| Crystal | System | Theory | Remark | Closest bonding distance of adsorbate C to surface W [angstrom] |
|---|---|---|---|---|
| CoCp(CO)2 adsorbed on bare W(110) | coverage 0.88 per nm², intact | vdW-DF2 | at best metastable, as a reacted form is lower in r2SCAN+rVV10 | 2.15 |